Simulation summary

Compound  Symmetry  System  Method  Remark  Result
surface step MoH2* + H* → MoH* + H2* on the (110) face of molybdenum  -  -  optB88-vdW//rev-vdW-DF2  this method puts whole depositions too far uphill  surface reaction energy ΔE, each adsorbate in its own cell 1.04 eV
gaseous FeOCl2⁻  -  sextet, anion of: dichlorooxoiron  ωB97X-D3(BJ)  -  distance between Fe and O 1.672 Å; Fe(center)–Cl(ligand) distance 2.267 Å; θ_Cl-Fe-Cl 114 degrees; bond angle ∠(Cl–Fe–O) 123 degrees
gaseous GeCl(OH)2  -  name: chlorodihydroxogermanium  binary-encounter-Bethe (BEB) theory on Hartree-Fock orbitals with an ωB97M-V threshold  not checked against measurements  total ionisation cross section σ_ion for 70 eV electrons 9.13 Å²; total ionisation cross section σ_ion for 100 eV electrons 9.05 Å²; total ionisation cross section σ_ion for 200 eV electrons 7.37 Å²; total ionisation cross section σ_ion for 500 eV electrons 4.41 Å²; total ionisation cross section σ_ion for 1000 eV electrons 2.69 Å²
transition state of the gas-phase ligand exchange Ru(CH3)Cp(CO)2 + AlH3 → RuH(CH3)(CO)2 + AlH2Cp  -  singlet path, step 2 of 2  ωB97X-D3(BJ)  -  r(Al–C) for the bond made in the reaction 2.22 Å; aluminum-carbon bond order from Mayer analysis for the bond that the reaction forms 1.96
nickel monosilicide  Pnma  In at the Ni position (In_Ni)  optB86b-vdW on r2SCAN geometries  not checked against measurements  E_sol(In), μ_In = E_bulk(In), μ_Ni = E_bulk(Ni) 3.93 eV
one nickel atom on an unsupported GaSe monolayer with one selenium vacancy on the upper side  -  where it lands from above  r2SCAN+rVV10  -  net Bader charge of Ni -0.24 e; Hirshfeld spin moment of Ni 0.00 μ_B; net spin moment 0 μ_B; r_min(Ni–Ga) 2.32 Å
amorphous Al2O3 with 7.2 OH per nm²  -  reaction Hf(MeCp)2Me(OMe) → Hf(MeCp)2(OMe)* + Me* (Hf(MeCp)2Me(OMe) = methoxo(methyl)bis(methylcyclopentadienyl)hafnium), 2.22 nm² cell  r2SCAN+rVV10  one patch of a glass that a learned potential made; the slab has a lower form  Bader partial charge on the reacting Al atom in the transition-state structure 2.58 e; Bader partial charge on the reacting O atom in the transition-state structure -1.40 e; Bader partial charge on the reacting Hf atom in the transition-state structure 2.37 e; Bader partial charge on the reacting C atom in the transition-state structure -0.61 e
Hf0.5Zr0.5O2 (Pca2₁)  -  (111) film at -2% biaxial strain, one quasi-random Hf16Zr16O64 cell, uniform polarization reversal with oxygen crossing the cation planes, through Pbcm  r2SCAN+rVV10  -  mean anion–cation relative displacement 0.656 Å; mean effective charge of an anion over its switching displacement -2.03 e
rutile-type TiO2 with 1 Ce substituted for Ti per 8 formula units  -  stress-free, space group P1, the ideal rutile cell's axes a ≤ b, single domain at 0 K and fixed strain  LDA  the same calculation in r2SCAN+rVV10 missed its lab check; a very soft mode makes the permittivity uncertain along one axis; functionals disagree on how polar it is; the cell is polar, so this may be a frozen ferroelectric's response; undoped rutile TiO2 comes out much too soft  minimum eigenvalue of the total (electronic + ionic) dielectric tensor 88.1; intermediate principal static dielectric constant 119; static dielectric constant εs (largest principal component) 450
formation of the SiH2⁺/O⁻ ion pair in electron collisions with free Si(O)H2 molecules  -  -  B2GP-PLYP-D3(BJ)//ωB97X-D3(BJ)  not checked against measurements  thermochemical reaction threshold ΔE(0 K) 13.83 eV
amorphous SiO2 with 4.1 OH/nm²  -  (cyclopentadienyl)tris(dimethylamido)hafnium adsorbed on a full inhibitor layer of butyl(dimethylamino)dimethylsilane (bound by SiMe2(nBu)(NMe2) + H* → SiC6H15* + C2H7N; 2.1 per nm²), less one molecule per cell,, 1.45 nm² cell  optB88-vdW//r2SCAN+rVV10  not checked against measurements; one patch of a glass that a learned potential made; the slab has a lower form  molecular adsorption energy, E(surface + molecule) − E(surface) − E(molecule) -1.34 eV
wurtzite AlN(0001) sandwiched between short-circuited Ru(0001) electrodes  -  12 cation planes thick, hcp Ru strained to fit the film, abrupt single-domain model  PBEsol on r2SCAN+rVV10 geometries  the same calculation in r2SCAN+rVV10 missed its lab check; sensitive to the k-mesh; includes any change in the interface's bonding  n-type Schottky barrier for P away from the electrode relative to P toward it -0.19 eV
reaction cyclo[C(C(C)(CH2))CHCHC(CO)CHCH]* → cyclo[C(C(C)(CH2))CHCHCCHCH]* + CO* on Ru(10-11)  -  -  harmonic transition-state theory on r2SCAN+rVV10//rev-vdW-DF2  the same calculation in rev-vdW-DF2 missed its lab check on barriers  log10 kf(200 °C) in s⁻¹ 2.4; log10 kf(300 °C) in s⁻¹ 4.6; log10 kf(400 °C) in s⁻¹ 6.1; base-10 logarithm of the per-site reverse rate constant in s⁻¹ at 300 °C and unit coverages 3.9
GaAl7N8  Cm  Co in an interstitial position (Co_i), an ordered alloy, in the growth that favours it most, with chemical potentials relative to the elements of -0.12 eV for Co  r2SCAN with HSE06 band edges  a lower state may be missing; not checked against measurements  E_form (EF at midgap) 5.00 eV
HfZrO4  Pc  Pt on Hf's site, polar orthorhombic phase, Hf and Zr in alternate (001) planes, charge -2  r2SCAN  -  Bader charge on a single Hf atom at 3.7 Å from the defect centre 2.65 e; avg. Bader charge (2 Zr sites, 4.1 Å from defect center) 2.66 e; Bader charge on a single Zr atom at 4.3 Å from the defect centre 2.64 e
amorphous In-Ga-Zn oxide (In:Ga:Zn = 3:1:2)  -  O atom (bonded to 3 In; 3.57 Å from the defect) at an O vacancy holding one H (charge -1; as H on metal; the missing O was bonded to 2 In and 1 Ga; nearest metals In at 2.0 Å, In at 2.3 Å, Ga at 2.4 Å, Ga at 3.0 Å and Zn at 3.5 Å)  LAK on r2SCAN geometries  such values missed their lab check; a learned potential made the glass; metals trap two of the electrons, and in HSE06 such forms are almost never as stable as charge +1  C_Q(¹⁷O) 5.31 MHz
gaseous (ethyldimethylamine)trihydridoaluminium (AlH3(NEtMe2))  -  Al atom (bonded to 3 H and N), isolated molecule  r2SCAN on r2SCAN+rVV10 geometries  -  Bader charge on Al in the ground state 2.21 e; Bader charge of Al with the core hole (hole charge included) 2.20 e
LaCu2  P6/mmm  -  r2SCAN  not checked against measurements  area fraction of open FS sheets 63 %; closed hole pockets, proportion of FS area 24 %; relative Fermi surface area of closed electron-like pockets 12 %
neutral Na atom interacting with a second neutral Na atom in vacuum  -  lowest electronic state found, relative to the separate atoms  scalar-relativistic PBE0  not checked against measurements  interaction energy at a separation of 1.4 Å 5.810 eV; interaction energy at a separation of 1.5 Å 3.976 eV; interaction energy at a separation of 1.6 Å 2.774 eV; interaction energy at a separation of 1.8 Å 1.357 eV; interaction energy at a separation of 2 Å 0.558 eV; interaction energy at a separation of 2.2 Å 0.045 eV
Br-loss channel forming AsOBr⁻ in DEA to gaseous AsOBr2  -  -  CCSD(T)//ωB97X-D3(BJ)  not checked against measurements  thermochemical reaction threshold ΔE(0 K) -1.08 eV
W/TaN/W sandwich with bcc (110) leads and ~10 Å of melt-quenched TaN  -  mean of 3 small samples, listed from the bottom up, close-packed rows parallel  r2SCAN + Landauer transport  this method missed its lab check on sharp joins of pure metals; a learned potential made the glass  Sharvin-corrected specific resistance 5.06 fΩ m²
gaseous In(acac)⁻  -  doublet, anion of: (acetylacetonato)indium  ωB97X-D3(BJ)  the ion is at best metastable  Hirshfeld charge q(In) 0.11 e; acac ligand charge (Hirshfeld) -1.11 e; net Hirshfeld spin population at the In site 0.01; Hirshfeld spin population on the acetylacetonato ligand 0.98
Co(CO)2* → Co(CO)* + CO* on Co/Si-terminated CoSi(100)  -  -  optB88-vdW//rev-vdW-DF2  this method puts whole depositions too far uphill  surface reaction energy ΔE, each adsorbate in its own cell 0.11 eV
InGaZnO4 (amorphous, quench rate = 270 K/ps)  -  O atom (bonded to 2 Ga and 1 Zn; 2.94 Å from the defect) at an O vacancy (charge 0; the missing O was bonded to 1 In, 1 Ga and 2 Zn; nearest metals In at 1.6 Å, Zn at 1.8 Å, Ga at 2.3 Å, Zn at 2.8 Å and Ga at 3.4 Å)  HSE06 on r2SCAN geometries  such values missed their lab check; a learned potential made the glass  C_Q(¹⁷O) 5.72 MHz
bixbyite In2O3  Ia-3  W on In's site, C2-symmetric In site, charge +3  PBEsol  -  W-O bond length (4 nearest O atoms) 1.88 Å; force constant k of the W–O stretch (4 nearest O atoms) 15.6 eV/Å²; d(W–O) for the 5th–6th nearest O atoms 2.11 Å; bond-stretching force constant k between W and its 5th through 6th closest O atoms 2.3 eV/Å²
CH3CHCHC adsorbed on Rh(111)  -  -  RPBE//rev-vdW-DF2  the same calculation in rev-vdW-DF2 missed its lab check  ΔEf [CH4(g)/H2(g) reference] 4.51 eV
substitutional In at a top-layer Al site of the Al/Co-terminated CoAl(110) surface  -  -  rev-vdW-DF2  -  z(In) − z(top atoms of clean surface) 0.49 Å; deviation of the indium atom from the regular lattice position 0.49 Å; distance from the indium atom to its nearest cobalt neighbor 2.59 Å; distance from the indium atom to its nearest aluminum neighbor 2.90 Å; net Bader charge of In 0.20 e; maximum relaxation distance of any host atom 0.05 Å
the intermediate in the aqueous cleavage of the Si-Cl bond of SiH3-Cl by HF  -  3 further explicit waters, etchant at 1 mol/L, associative path; at this point: adduct  ωB97M-V/SMD//B3LYP-D4  -  Wiberg bond index of the Si–Cl bond to the leaving group 0.47; IAO partial charge of the central Si 0.94 e; IAO charge on the leaving Cl -0.67 e; Si–F Wiberg index for the newly created bond 0.40
NEt3 adsorbed on β-Si3N4(0001) with 6.0 F and 6.0 NH per nm²  -  coverage 0.67 per nm², intact  ωB97M-V//r2SCAN+rVV10  not checked against measurements  adsorption energy (negative if bound) -0.70 eV
non-crystalline Ga-Zn oxide of metal composition Ga:Zn = 5:1  -  O atom (bonded to 2 Ga and 1 Zn; 2.93 Å from the defect) at interstitial H (charge -1; as H on metal; nearest metals Ga at 1.6 Å, Ga at 2.5 Å, Ga at 2.8 Å, Ga at 3.0 Å and Ga at 3.3 Å)  LAK on r2SCAN geometries  such values missed their lab check; a learned potential made the glass; usually not the lowest form at this charge  C_Q(¹⁷O) 3.83 MHz
layered hexagonal phase of GaN containing magnesium at 4.17% and silicon at 4.17% of the cation sites, constrained to stay flat  -  stress-free, one quasi-random Ga44Mg2Si2N48 cell  r2SCAN+rVV10  not checked against measurements  cell parameter a 3.302 Å; c 4.657 Å
two-atom system of uncharged Sb and Xe in free space  -  lowest electronic state found, relative to the separate atoms  scalar-relativistic PBE0  not checked against measurements  interaction energy at a separation of 0.35 Å 9893.8 eV; interaction energy at a separation of 0.4 Å 6943.8 eV; interaction energy at a separation of 0.45 Å 5003.6 eV; interaction energy at a separation of 0.5 Å 3698.4 eV; interaction energy at a separation of 0.6 Å 2076.0 eV; interaction energy at a separation of 0.7 Å 1236.7 eV